Compound & System & Functional & Remark & Result \\
\hline
initially bare amorphous Al2O3, after adsorbing 5.4 HCl per nm² & 1.11 nm² cell & r2SCAN+rVV10 & a rebuilt layer, which a real surface needn't reach; from a provisional projection; one patch of a glass that a learned potential made & initial mean ICOHP of intact Al–O backbonds, surface Al later bonded to 1 added Cl -5.84 eV; back-bond strength as mean ICOHP after modification, intact Al–O bonds of surface Al bonded to 1 added Cl -4.96 eV \\
pristine a-InGaZnO4 after substitution of S for 6.0 O/nm² & in-plane supercell area: 1.16 nm2 & r2SCAN+rVV10 & a rebuilt layer, which a real surface needn't reach; from a provisional projection; one patch of a glass that a learned potential made & initial mean ICOHP of intact Zn–O backbonds, surface Zn later bonded to 1 added S -1.67 eV; back-bond strength as mean ICOHP after modification, intact Zn–O bonds of surface Zn bonded to 1 added S -1.86 eV \\
initially bare α-quartz SiO2(0001), closed by siloxane bridges, after replacing 7.0 O per nm² by 2 F each & 1.44 nm² cell & r2SCAN+rVV10 & a rebuilt layer, which a real surface needn't reach; from a provisional projection & mean pre-modification ICOHP of the unbroken back bonds to O for a lifted surface Si atom that binds 3 added F -9.26 eV; bond-averaged ICOHP after modification between a lifted surface Si bound to 3 added F and the O neighbours to which it is still back-bonded -9.34 eV \\
initially bare anatase TiO2(101) surface at an adsorbed HBr coverage of 1.7 nm⁻² & in-plane supercell area: 1.16 nm2 & r2SCAN+rVV10 & from a provisional projection & initial mean ICOHP of intact Ti–O backbonds, surface Ti later bonded to 1 added Br -4.78 eV; back-bond strength as mean ICOHP after modification, intact Ti–O bonds of surface Ti bonded to 1 added Br -4.01 eV \\
a rearranged form of hydroxylated hexagonal La2O3(0001), with OH, after replacing 5.0 OH per nm² by F & 1.20 nm² cell & r2SCAN+rVV10 & from a provisional projection & initial mean ICOHP of intact La–O backbonds, surface La later bonded to 2 added F -3.08 eV; back-bond strength as mean ICOHP after modification, intact La–O bonds of surface La bonded to 2 added F -3.11 eV \\
previously adsorbate-free (110) face of rutile-structure SnO2 loaded with 7.0 HCl per square nanometer & in-plane supercell area: 1.29 nm2 & r2SCAN+rVV10 & a rebuilt layer, which a real surface needn't reach; from a provisional projection; sensitive to the slab's thickness & initial mean ICOHP of intact Sn–O backbonds, surface Sn later bonded to 1 added Cl -4.81 eV; back-bond strength as mean ICOHP after modification, intact Sn–O bonds of surface Sn bonded to 1 added Cl -4.55 eV \\
initially bare monoclinic ZrO2(-111), after adsorbing 5.3 HF per nm² & 1.33 nm² cell & r2SCAN+rVV10 & a rebuilt layer, which a real surface needn't reach; from a provisional projection & initial mean ICOHP of intact Zr–O backbonds, surface Zr later bonded to 1 added F -4.07 eV; back-bond strength as mean ICOHP after modification, intact Zr–O bonds of surface Zr bonded to 1 added F -4.16 eV \\
hydroxylated monoclinic HfO2(001), with 7.6 bridging OH per nm², after replacing 1.9 OH per nm² by F & 1.05 nm² cell & r2SCAN+rVV10 & from a provisional projection & initial mean ICOHP of intact Hf–O backbonds, surface Hf later bonded to 1 added F -4.76 eV; back-bond strength as mean ICOHP after modification, intact Hf–O bonds of surface Hf bonded to 1 added F -4.83 eV \\
hydroxylated wurtzite ZnO(0001), with 5.6 bridging OH per nm², after replacing 0.9 OH per nm² by Cl & 1.08 nm² cell & r2SCAN+rVV10 & a rebuilt layer, which a real surface needn't reach; from a provisional projection; the polar slab has an unscreened field & initial mean ICOHP of intact Zn–O backbonds, surface Zn later bonded to 1 added Cl -1.95 eV; back-bond strength as mean ICOHP after modification, intact Zn–O bonds of surface Zn bonded to 1 added Cl -2.08 eV \\
reconstructed, initially clean β-Ga2O3(010) slab with 2 F substituted for each of 5.1 O atoms per nm² & in-plane supercell area: 1.37 nm2 & r2SCAN+rVV10 & a rebuilt layer, which a real surface needn't reach; from a provisional projection & initial mean ICOHP of intact Ga–O backbonds, surface Ga later bonded to 1 added F -4.67 eV; back-bond strength as mean ICOHP after modification, intact Ga–O bonds of surface Ga bonded to 1 added F -4.98 eV \\